monoclinic ordered PbS0.25Se0.25Te0.5 (No. 6)
functional: DFT (r2SCAN)
remark: doubtful
mean electron mass: 0.92 electron masses

Ga3Al2As4Sb (Cm)
functional: hybrid DFT (HSE06)
mean electron mass: 0.08 electron masses

rhombohedral CdMn2SnO6 (No. 146)
functional: DFT (PBEsol)
remark: doubtful
mean electron mass: 0.93 electron masses

tetragonal MgPbC4N4S4 (No. 82)
functional: DFT (LDA)
remark: doubtful: it relaxed to a cell whose proportions differ from the given one's by over 8%
mean electron mass: 1.76 electron masses